At the ωB97M-V//ωB97X-D3(BJ) level, InF3 + HI → InF2I + HF (gas-phase protonolysis) shows a ΔH of reaction at 298 K of -92.7 kJ mol⁻¹, a Gibbs free energy change for the reaction at 100 °C and 1 bar of -93.5 kJ mol⁻¹, a Gibbs free energy change for the reaction at 200 °C and 1 bar of -93.6 kJ mol⁻¹, a Gibbs free energy change for the reaction at 300 °C and 1 bar of -93.7 kJ mol⁻¹ and a Gibbs free energy change for the reaction at 400 °C and 1 bar of -93.7 kJ mol⁻¹.
According to ωB97M(2)//PBE0-D3(BJ), the gas-phase reaction SnCl2 + NH3 → SnCl(NH2) + HCl (remark: not checked against measurements) has an enthalpy change of the reaction at 298 K of 75.3 kJ mol⁻¹.
According to ωB97M-V//PBE0-D3(BJ), the gas-phase reaction BiPh3 + NH3 → BiPh2(NH2) + C6H6 (remark: not checked against measurements) has an enthalpy change of the reaction at 298 K of -1.2 kJ mol⁻¹, a ΔG (298 K, 1 bar) of -8 kJ mol⁻¹, a ΔG (500 K, 1 bar) of -15 kJ mol⁻¹ and a ΔG (700 K, 1 bar) of -22 kJ mol⁻¹.
According to CCSD(T)//PBE0-D3(BJ), the gas-phase reaction GeMe3(NEt2) → GeMe3(NHEt) + C2H4 (remark: not checked against measurements) has an enthalpy change of the reaction at 298 K of 69.8 kJ mol⁻¹.
At the RPBE//PBE0-D3(BJ) level, the gas-phase reaction RuOF → RuF + O (remark: not checked against measurements; a ground state's spin is unsure; spin-orbit coupling is treated only roughly) shows a molar reaction enthalpy at 298 K of 561.7 kJ mol⁻¹.
At the PW6B95-D3(BJ)//ωB97X-D3(BJ) level, the gas-phase reaction Si(CH3)3(NHSi(CH3)3) + SiF(OH)(OSiH3)2 → Si(CH3)3(OSiF(OSiH3)2) + Si(CH3)3(NH2) (second reactant: a molecular model of a silanol beside a fluoride; surface modeled: silica) (remark: not checked against measurements) shows a ΔH of reaction at 298 K of -61.7 kJ mol⁻¹.
At the ωB97M(2)//PBE0-D3(BJ) level, the gas-phase reaction CH3CH(CH3)NCCH2 → CH3CHCH2 + CH2CNH (remark: not checked against measurements) shows a molar reaction enthalpy at 298 K of 88.1 kJ mol⁻¹.
At the ωB97M(2)//PBE0-D3(BJ) level, the gas-phase reaction CH4 → CH3 + H shows a molar reaction enthalpy at 298 K of 440.6 kJ mol⁻¹.